When the (110) surface of Ti$_3$Fe$_2$Ga (P4/mmm, #123) (d$_{slab}$ = 8.2 Å) is calculated with SevenNet-0 (machine-learned potential), the surface energy is 1.68 J/m2.

We ran HISS on La$_3$Cr$_2$N$_6$ (I4/mmm, #139) and found that its calculated band gap is 0.00 eV.

When a neutral Vac$_{\mathrm{F}}$ center (site 3 of 3) in PdAg$_2$F$_5$ (P-1, #2) (32-site supercell, all Δμ = 0 relative to the elemental phases) is calculated with GGA-PBEsol (remark: doubtful), the formation energy is 2.41 eV.

When the (010) surface of BaZnO$_2$ (Pna2$_1$, #33) (d$_{slab}$ = 3.7 Å) is calculated with HSE06 hybrid DFT, the electron affinity is 1.04 eV.

We ran GGA-PBEsol on Ca3NiMnO6 (R-3c) (remark: not the ground state) and found that its median energy of the optical transitions is 5.180 eV.

When a Br$_{\mathrm{S}}$ center (next to 1 Ag, 1 In and 2 Sb) in AgInSbS$_4$ (Imma, #74) (1 in every 16 substituted) is calculated with DFT-LDA, the density of states within about 0.4 eV of the Fermi level is 0.301 states/eV per atom.

When Mg2Pb2SnS5 (R3m) is calculated with HISS, the calculated smallest direct gap is 1.455 eV.

We ran PBEsol+DMFT on a Zn$_{\mathrm{Fe}}$ center in ScCoFeGe$_2$ (I-4m2, #119) (1 in every 5 substituted) and found that its largest lasting moment of a d shell in the paramagnet is 0.347 μB and its largest instantaneous moment of a d shell is 1.757 μB.

When PbAl2S4 (P4/nbm) is calculated with r2SCAN meta-GGA, the volume is 23.3 Å³/atom.

When the (101) surface of Zr4CoPd (P4/mcc) (4.1 Å film) is calculated with PET-OMat-S (machine-learned potential), the surface energy is 1.56 J/m2.

When the (101) surface of Hf5Rh4Zn (P4/mmm) (12.9 Å film) is calculated with HSE06 hybrid DFT, the calculated band gap is 0.00 eV.

We ran WC on a Pb$_{\mathrm{Al}}$ center (next to 6 Al, 4 Ni and 4 Ru) in RuRhNiAl$_3$ (P4mm, #99) (x_Pb = 8.33%) and found that its density of states within about 0.4 eV of the Fermi level is 0.335 states/eV per atom.